CsI (Fm-3m): calculated and measured properties

Lattice constant a
- calculated, DFT (r2SCAN): 7.793 Å
- calculated, DFT (PBEsol): 7.646 Å
- calculated, DFT (PBE): 7.861 Å
- measured: 7.66 Å (β, rock-salt)